DFT results

According to harmonic transition-state theory on rev-vdW-DF2, the reaction Si2Cl6* → 2 SiCl3* on Si-terminated NbSi2(10-12) precovered with 3.3 N(CH3)2 per nm² (surface cell area 1.53 nm²) (remark: this method missed its lab check on clean surfaces' barriers; the surface itself rearranges; the layer rearranges into a higher form than its reference, and a lower one may exist; the search may have missed a lower arrangement of the layer; a lower path, on which other bonds change too, may exist; only an estimate, as no saddle converged; may be too fast, as any rise to the separated fragments isn't counted) has a log10 of the probability of reaction per impinging gas molecule at 300 °C, provided the layer does not block it of -17.7.
At the harmonic transition-state theory on optB88-vdW//rev-vdW-DF2 level, the reaction Ru(hfac)2(CO)2* → Ru(hfac)2(CO)* + CO* on Ru(0001) precovered with 5.0 H per nm² (1.59 nm² cell, hfac: hexafluoroacetylacetonate) (remark: the same calculation in rev-vdW-DF2 missed its lab check on clean surfaces' barriers; the search may have missed a lower arrangement of the layer; any barrier to entering the layer is left out; may be too fast, as any rise to the separated fragments isn't counted) shows a log10 of the probability of reaction per impinging gas molecule at 300 °C, provided the layer does not block it of 0.0.
At the harmonic transition-state theory on optB88-vdW//rev-vdW-DF2 level, (CH3)2NNH2(ads) → CH3N(CH2)NH2(ads) + H(ads) on Rh(111) at a Cl precoverage of 6.0 nm⁻² (surface cell area 1.01 nm²) (remark: the same calculation in rev-vdW-DF2 missed its lab check on clean surfaces' barriers; any barrier to entering the layer is left out; may be too fast, as any rise to the separated fragments isn't counted) shows a log10 of the probability of reaction per impinging gas molecule at 300 °C, provided the layer does not block it of 0.0.
According to harmonic transition-state theory on rev-vdW-DF2, the reaction IrCp(CO)2* → Ir(cyclo[CCHCHCHCH])(CO)2* + H* on Ir(100) (remark: this method missed its lab check on barriers; it probably has a faster way to split) has a log10 of the fraction of gas-phase collisions with the surface that lead to reaction at 300 °C of 0.0.
According to harmonic transition-state theory on r2SCAN+rVV10//rev-vdW-DF2, the reaction SiH3N(CH3)2* → SiH2N(CH3)2* + H* on Si-terminated PtSi(011) (axes b < a < c) precovered with 3.8 PF3 per nm² (1.58 nm² cell) (remark: the same calculation in rev-vdW-DF2 missed its lab check on clean surfaces' barriers; counts from the reactant's rearranged layer; any barrier to entering the layer is left out; may be too fast, as any rise to the separated fragments isn't counted) has a log10 of the probability of reaction per impinging gas molecule at 300 °C, provided the layer does not block it of -0.2.
At the harmonic transition-state theory on optB88-vdW//rev-vdW-DF2 level, the reaction Ni(CH2CHCH2)(Cp)* → Ni(CH2CHCH)(Cp)* + H* on Ni-terminated δ-Ni2Si(100) (axes b < a < c) precovered with 22.9 Ni per nm² (surface cell area 1.05 nm²) (remark: the same calculation in rev-vdW-DF2 missed its lab check on clean surfaces' barriers; the barrier may be too high, as the path starts above the reactants' lowest state; the program warned about an electronic state; may be too fast, as any rise to the separated fragments isn't counted) shows a log10 of the fraction of gas-phase collisions with the surface that lead to reaction at 300 °C of 0.0.
At the harmonic transition-state theory on optB88-vdW//rev-vdW-DF2 level, chd* → cyclo[CH2CHCHCHCHCH]* + H* over molybdenum (110) precovered with 5.3 iodine atoms per nm² (1.12 nm² cell, chd: 1,3-cyclohexadiene) (remark: the same calculation in rev-vdW-DF2 missed its lab check on clean surfaces' barriers; the layer rearranges into a higher form than its reference, and a lower one may exist; any barrier to entering the layer is left out; may be too fast, as any rise to the separated fragments isn't counted) shows a log10 of the probability of reaction per impinging gas molecule at 300 °C, provided the layer does not block it of -4.8.
According to harmonic transition-state theory on RPBE//rev-vdW-DF2, the reaction Ni(EtCp)2* → Ni(EtCp)* + (EtCp)* on Ni/Si-terminated NiSi(111) precovered with 2.6 H per nm² (1.54 nm² cell) (remark: any barrier to entering the layer is left out; DFT didn't follow the whole path; may be too fast, as any rise to the separated fragments isn't counted) has a log10 of the probability of reaction per impinging gas molecule at 300 °C, provided the layer does not block it of -20.6.
At the harmonic transition-state theory on RPBE//rev-vdW-DF2 level, bond scission in Si3H8* to give SiH3SiH2* and SiH3* on Si-terminated CoSi2(111) with a pre-existing Cl adlayer of 9.0 atoms per nm² (surface cell area 1.12 nm²) (remark: the surface itself rearranges; may include a further rebuilding of the surface; only an estimate, as no saddle converged) shows a log10 of the probability of reaction per impinging gas molecule at 300 °C, provided the layer does not block it of -42.4.
According to harmonic transition-state theory on optB88-vdW//rev-vdW-DF2, the SiH2I2* → SiH2I* + I* elementary reaction on Si-terminated Mo3Si ((110) facet) with an I precoverage of 5.9 per nm² (surface cell area 1.35 nm²) (remark: the same calculation in rev-vdW-DF2 missed its lab check on clean surfaces' barriers; any barrier to entering the layer is left out; only an estimate, as no saddle converged) has a log10 of the probability of reaction per impinging gas molecule at 300 °C, provided the layer does not block it of -16.0.
At the harmonic transition-state theory on r2SCAN+rVV10//rev-vdW-DF2 level, the reaction Al(CH3)2Cl* → Al(CH3)2* + Cl* on Al-terminated θ-CuAl2(001) precovered with 2.2 hfac per nm² (1.83 nm² cell, hfac: hexafluoroacetylacetonate) (remark: the same calculation in rev-vdW-DF2 missed its lab check on clean surfaces' barriers; the layer has a lower arrangement that the search missed; the surface itself rearranges; counts from the reactant's rearranged layer; the top may be too high, as its layer is in a higher form than the reactant's; the search may have missed a lower arrangement of the layer; any barrier to entering the layer is left out; may be too fast, as any rise to the separated fragments isn't counted) shows a log10 of the probability of reaction per impinging gas molecule at 300 °C, provided the layer does not block it of -0.3.
At the harmonic transition-state theory on r2SCAN+rVV10//rev-vdW-DF2 level, the reaction Al(CH3)2Cl* → Al(CH3)Cl* + CH3* on Al-terminated γ-TiAl(110) precovered with 7.3 Br per nm² (1.37 nm² cell) (remark: the same calculation in rev-vdW-DF2 missed its lab check on clean surfaces' barriers; the layer has a lower arrangement that the search missed; the barrier may be too high, as the path starts above the reactants' lowest state; the surface itself rearranges; may include a further rebuilding of the surface; any barrier to entering the layer is left out; the slab's lower magnetic state isn't used; may be too fast, as any rise to the separated fragments isn't counted) shows a log10 of the probability of reaction per impinging gas molecule at 300 °C, provided the layer does not block it of -2.5.
According to harmonic transition-state theory on optB88-vdW//rev-vdW-DF2, cleavage of Si3H8* into SiH3SiHSiH3* + H* on a tetragonal WSi2(112) slab terminated by Si and pre-covered by 9.6 CO per nm² (surface cell area 1.24 nm²) (remark: the same calculation in rev-vdW-DF2 missed its lab check on clean surfaces' barriers; the layer has a lower arrangement that the search missed; the surface itself rearranges; counts from the reactant's rearranged layer; the top may be too high, as its layer is in a higher form than the reactant's; the search may have missed a lower arrangement of the layer; may include a further rebuilding of the surface; the layer is metastable) has a log10 of the probability of reaction per impinging gas molecule at 300 °C, provided the layer does not block it of -19.4.
At the harmonic transition-state theory on RPBE//rev-vdW-DF2 level, cleavage of SiH3N(CH3)2* into SiH2N(CH3)2* + H* on a tetragonal MoSi2(112) slab terminated by Si and pre-covered by 2.4 (CH3)3CN per nm² (surface cell area 1.65 nm²) (remark: may be too fast, as any rise to the separated fragments isn't counted) shows a log10 of the probability of reaction per impinging gas molecule at 300 °C, provided the layer does not block it of -24.0.
At the harmonic transition-state theory on optB88-vdW//rev-vdW-DF2 level, Si3H8* → SiH3SiH2SiH2* + H* on I-precovered, Si-terminated TaSi2(10-12) (6.5 I/nm²) (surface cell area 1.53 nm²) (remark: the same calculation in rev-vdW-DF2 missed its lab check on clean surfaces' barriers; the surface itself rearranges; the search may have missed a lower arrangement of the layer; the barrier may be far too high, as the top wasn't joined to the reactant; no saddle, as the path falls straight to the products; further bonds break past the saddle) shows a log10 of the probability of reaction per impinging gas molecule at 300 °C, provided the layer does not block it of -19.5.
At the harmonic transition-state theory on r2SCAN+rVV10//rev-vdW-DF2 level, bond cleavage in AlCl3* yielding AlCl2* and Cl* on the Al/Rh-terminated (110) facet of RhAl decorated with Rh adatoms at 15.8 nm⁻² (surface cell area 1.01 nm²) (remark: the same calculation in rev-vdW-DF2 missed its lab check on clean surfaces' barriers; may be too fast, as any rise to the separated fragments isn't counted) shows a log10 of the fraction of gas-phase collisions with the surface that lead to reaction at 300 °C of 0.0.
According to harmonic transition-state theory on r2SCAN+rVV10//rev-vdW-DF2, the reaction CoCp(CO)2* → Co(CO)2* + (Cp)* on Co/Si-terminated CoSi(100) precovered with 14.1 Si per nm² (1.56 nm² cell) (remark: the same calculation in rev-vdW-DF2 missed its lab check on clean surfaces' barriers; the barrier may be too high, as the path starts above the reactants' lowest state; the surface itself rearranges; DFT didn't follow the whole path; the slab's lower magnetic state isn't used; may be too fast, as any rise to the separated fragments isn't counted) has a log10 of the fraction of gas-phase collisions with the surface that lead to reaction at 300 °C of 0.0.
According to harmonic transition-state theory on RPBE//rev-vdW-DF2, the reaction Sc(MeCp)3* → Sc(cyclo[C(CH2)CHCHCHCH])(MeCp)2* + H* on Al/Sc-terminated Al3Sc(111) precovered with 6.9 CH3 per nm² (surface cell area 2.03 nm²) (remark: the surface itself rearranges; the layer rearranges into a higher form than its reference, and a lower one may exist; may be too fast, as any rise to the separated fragments isn't counted) has a log10 of the probability of reaction per impinging gas molecule at 300 °C, provided the layer does not block it of -31.5.
According to harmonic transition-state theory on RPBE//rev-vdW-DF2, the reaction RuCp2* → Ru(Cp)* + (Cp)* on Al-terminated RuAl(100) precovered with 14.9 Al per nm² (surface cell area 1.61 nm²) (remark: the layer is metastable; DFT didn't follow the whole path; may be too fast, as any rise to the separated fragments isn't counted) has a log10 of the fraction of gas-phase collisions with the surface that lead to reaction at 300 °C of -8.3.
At the harmonic transition-state theory on RPBE//rev-vdW-DF2 level, the reaction Al(C2H5)3* → Al(C2H5)2* + C2H5* on Al-terminated Al3Ta(110) precovered with 7.2 CH3 per nm² (surface cell area 1.4 nm²) (remark: the layer has a lower arrangement that the search missed; only an estimate, as no saddle converged; may be too fast, as any rise to the separated fragments isn't counted) shows a log10 of the probability of reaction per impinging gas molecule at 300 °C, provided the layer does not block it of -38.2.
According to harmonic transition-state theory on rev-vdW-DF2, the reaction Ni(dmap)2* → Ni(dmap)* + dmap* on Al/Ni-terminated NiAl(110) precovered with 1.8 dmap per nm² (1.64 nm² cell, dmap: 1-dimethylamino-2-propoxide) (remark: this method missed its lab check on clean surfaces' barriers; the layer rearranges into a higher form than its reference, and a lower one may exist; the search may have missed a lower arrangement of the layer; any barrier to entering the layer is left out; DFT didn't follow the whole path; may be too fast, as any rise to the separated fragments isn't counted) has a log10 of the probability of reaction per impinging gas molecule at 300 °C, provided the layer does not block it of -7.9.
At the harmonic transition-state theory on rev-vdW-DF2 level, the reaction Al(CH3)3* → Al(CH3)2* + CH3* on Al/Co-terminated CoAl(110) precovered with 6.6 Cl per nm² (0.91 nm² cell) (remark: this method missed its lab check on clean surfaces' barriers; the saddle has no imaginary mode on a rigid slab; the layer rearranges into a higher form than its reference, and a lower one may exist; any barrier to entering the layer is left out; DFT didn't follow the whole path) shows a log10 of the probability of reaction per impinging gas molecule at 300 °C, provided the layer does not block it of -4.9.